DFT results

## CaNi$_4$O$_8$ (R-3m), (0001) plane strained biaxially by -3.6%
DFT-LDA results
remark: doubtful
density of states within about 0.4 eV of the Fermi energy: 0.533 states/eV per atom
spin polarization ratio near the Fermi energy: 41.06 %

## TiMo$_3$Te$_8$ (Imm2)
rev-vdW-DF2 results
density of states within about 0.4 eV of the Fermi energy: 0.438 states/eV per atom

## AuCu3Sn4 (C2), +1% biaxial strain in the (001) plane, other dimensions held
PBE+D3(BJ) results
density of states within about 0.4 eV of the Fermi energy: 0.340 states/eV per atom

## PbSi$_5$C$_3$Ge$_3$ (P3m1)
GGA-PBE results
remark: doubtful
density of states within about 0.4 eV of the Fermi energy: 0.272 states/eV per atom

## MoNb$_7$N$_8$ (Pmmm)
BLYP results
density of states within about 0.4 eV of the Fermi energy: 0.532 states/eV per atom

## covellite CuS (P63/mmc)
GGA-PBEsol results
density of states within about 0.4 eV of the Fermi energy: 0.323 states/eV per atom

## MnFeAu$_2$ (Pmmm)
GGA-PBEsol results
density of states within about 0.4 eV of the Fermi energy: 0.899 states/eV per atom
largest atomic spin magnetic moment: 3.704 Bohr magnetons

## TiNb$_3$O$_8$ (Immm), (001)-plane biaxial strain: -3%, cell clamped out of plane
r2SCAN+rVV10 results
density of states within about 0.4 eV of the Fermi energy: 0.280 states/eV per atom

## Ta$_2$N$_2$PBr (Pc)
PBE+D3(BJ) results
density of states within about 0.4 eV of the Fermi energy: 0.382 states/eV per atom

## VW$_4$Si$_{10}$ (I4/mmm)
DFT-LDA results
density of states within about 0.4 eV of the Fermi energy: 0.216 states/eV per atom

## CrN (I4/mmm), (001) plane strained biaxially by +1.2%
GGA-PBEsol results
remark: doubtful
density of states within about 0.4 eV of the Fermi energy: 0.618 states/eV per atom

## TaVS5 (Pmm2), at 9 GPa
DFT-LDA results
density of states within about 0.4 eV of the Fermi energy: 0.570 states/eV per atom
largest atomic spin magnetic moment: 0.000 Bohr magnetons

## HfNbTi$_2$O$_8$ (Pmmm)
TPSS results
density of states within about 0.4 eV of the Fermi energy: 0.393 states/eV per atom

## IrMn (P4/mmm)
GGA-PBEsol results
density of states within about 0.4 eV of the Fermi energy: 0.992 states/eV per atom
largest atomic spin magnetic moment: 2.079 Bohr magnetons

## HfCo$_6$Ge$_4$Si$_2$ (P-6m2), (11-20) plane strained biaxially by +2%
r2SCAN meta-GGA results
density of states within about 0.4 eV of the Fermi energy: 0.594 states/eV per atom
strain-induced change in total energy: 13.30 meV per atom
mean in-plane stress (negative in compression): 8.352 GPa

## NbTi$_3$O$_8$ (Pmm2)
PW91 results
remark: doubtful
density of states within about 0.4 eV of the Fermi energy: 0.324 states/eV per atom